Simulation summary

crystal & space group & theory & density of states within about 0.4 eV of the Fermi energy [states/eV per atom] \\
\hline
Cd$_{2}$SnHg$_{3}$Te$_{6}$ & Cm & SG4 & 0.384 \\
WS$_{3}$ & P$\bar{1}$ & r²SCAN+D3(BJ) & 0.220 \\